DFT results

Br6CrRu [#146] was studied in r2SCAN+U+rVV10, where its largest local moment equals 2.92 μB, its magnetic polarization J equals 0.00 T and its min(E_non-FM) − E_FM equals -7.2 meV per magnetic atom.
In6Pt3Rh2 [#123] was studied in DFT-PBE, where its net magnetization equals 0.00 μ_B/atom.